Compound; Symmetry; System; Functional; Remark; Result
V₂AlC; P6₃/mmc, #194; Mn+1AXn (MAX) phase, pulled along [10-10], remaining stress components fully relaxed; DFT-r2SCAN; -; "transverse strain (along [-12-10], at 15% tensile strain) -1.3 %; transverse strain (along [-12-10], at 17.5% tensile strain) -1.5 %; transverse strain (along [-12-10], at 20% tensile strain) -1.6 %; transverse strain (along [-12-10], at 22.5% tensile strain) -1.8 %; transverse strain (along [-12-10], at 25% tensile strain) -1.9 %; transverse strain (along [-12-10], at 27.5% tensile strain) -2.0 %"
substrate-free ZrO₂ film 6 cation layers thick, cut parallel to the (101) plane of the tetragonal P42/nmc crystal; -; indexed on a 3.6 × 3.6 × 5.2 Å cell, 1×2 cell, bare, 2 Al for Zr and 1 O vacancy per 91 Å² cell, dopants in the outermost cation layer; r2SCAN+rVV10; "not checked against measurements; the k-mesh can miss a band edge"; "ionisation energy (face near the dopants) 7.27 eV; ionisation energy (far face) 7.20 eV; electron affinity (face near the dopants) 2.92 eV; electron affinity (far face) 2.84 eV; calculated band gap (counting any surface states) 4.3 eV"
O-atom transfer CoCl₂(g) + N₂O(g) → CoOCl₂(g) + N₂(g); -; -; ωB97X-D3(BJ); -; "reaction entropy at 298 K and 1 bar 18.3 J/(mol K); zero-point contribution to the reaction enthalpy -7.7 kJ/mol"
aqueous conversion of [Ca(C2H4O7P2)(H2O)5]²⁻ (pentagonal bipyramidal, singlet, ligand bound by 2 phosphoryl O, protonated at alcohol O) to [Ca(C2H4O7P2)(H2O)4]²⁻ (pentagonal bipyramidal, singlet, ligand bound by 3 phosphoryl O, protonated at alcohol O); -; "balanced by liquid water; ligand, in any protonation state: 1-hydroxyethane-1,1-diphosphonate"; ωB97M-V/SMD//B3LYP-D4 with no outer waters; not checked against measurements; standard Gibbs energy change at 25 °C -6.1 kJ/mol
Rh(111) slab, initially bare, with N surface coverage of 4.0 atoms per square nanometre; -; reaction NH3(g) → N(surface) + 3/2 H2(g), lateral cell area of 0.75 nm²; RPBE//r2SCAN+rVV10; "r2SCAN+rVV10 missed its lab check; its electronic state is in doubt; r2SCAN+rVV10's magnetism here may be an artefact"; mean reaction energy (from zero up to this coverage) 0.86 eV
amorphous indium-zinc oxide (1:1 In:Zn); -; "Zn atom (neighbours O at 1.89, 1.93, 1.99 and 2.07 Å; nearest metal Zn at 2.82 Å; 2.58 Å from the defect) at interstitial H (charge +1; as a hydroxyl; nearest metals Zn at 2.3 Å, Zn at 2.3 Å, Zn at 2.6 Å, Zn at 2.9 Å and In at 3.0 Å)"; DFT-r2SCAN; "such values missed their lab check; a learned potential made the glass"; "quadrupole coupling C_Q of ⁶⁷Zn 22.7 MHz; field-gradient asymmetry η 0.86"
HfZrO₄; Pc, #7; Ag_Hf center, total spin moment of 0 μB in the -1 charge state and 1 μB in the -2 charge state; DD-r2SCAN; "the host also self-traps holes; such values missed their lab check"; emission width at 0 K (hole capture at charge -2) 0.51 eV
bare W(110); -; "band of the symmetric W-O stretch of O bonded to C and two W (mixed with the Mo-C stretch of C bonded to Mo and O; 2 modes per cell) at the reacting site after the step Mo(CO)6 → Mo(CO)5* + CO*, 1.1 nm² cell"; r2SCAN+rVV10; the product may have lower forms; "mean length of the stretching bonds 2.127 Å; Cartesian force constant between the bond's two atoms (along the bond) 8.3 eV/Å²; share of the named motion in the band 28 %"